{"compound": "SnGeO4", "space_group": "P21/c", "method": "HSE06", "computed band-gap energy [eV]": 3.01}
{"compound": "(331) zinc-blende RuC surface", "method": "r2SCAN", "remark": "may be polar", "specific surface energy [J/m2]": 2.41}
{"compound": "P3N3F6", "space_group": "Pnma", "method": "r2SCAN", "density ρ [g/cm^3]": 2.30, "decomposition energy (negative if stable) [meV per atom]": 10, "atomization energy per atom [eV atom⁻¹]": 4.41, "experiment": "density 2.24 g/cm³ (orthorhombic, single crystal, X-ray diffraction)"}
{"compound": "(10-10) AlTi2O surface", "space_group": "P63/mmc", "method": "r2SCAN", "specific surface energy [J/m2]": 1.59}